Computed values

ZrRh in Cmcm, #63 / r2SCAN meta-GGA / elastic Debye temperature 316.9 K; vs expt.: ZrRh (phase not stated): Debye temperature 300 K (calorimetric)
ordered In0.5Al0.5Sb in R3m, #160 / WC / calculated widest gap near the Fermi level 0.226 eV / calculated gap between filled and empty levels 0.226 eV
B2 YbZn in Pm-3m, #221, substitutional gold impurity at the zinc site, 1 out of 16 / OFR2 (remark: doubtful: it includes the strain energy of another functional's geometry) / substitution energy -1.34 eV
ScPtZn in Cmcm, #63 / HISS / density of states within about 0.4 eV of the Fermi level 0.366 states/eV per atom
Cd2SnO4 in Pbam / HSEsol / calculated widest gap near the Fermi level 1.943 eV / calculated gap between filled and empty levels 1.943 eV
Ti3Cu4 in I4/mmm, Mg substituting for Ti (10-fold site), 1 in 15 / BEEF-vdW / density of states within about 0.4 eV of the Fermi level 0.572 states/eV per atom / spin polarisation near the Fermi level 0.77 % / net spin moment of the cell 0.616 μB / largest spin moment on one atom 0.118 μB
Fe2CoPt3 in P4/mmm, #123 / DFT (PBEsol) / lattice constant a 2.672 Å / lattice constant c 22.25 Å
Mg3La4Co2 in P2/m, #10, neutral missing lanthanum atom (15-fold site), 36 atoms per supercell, pure elements as reference / MS-PBEl (remark: doubtful: it includes the strain energy of another functional's geometry) / formation energy 2.41 eV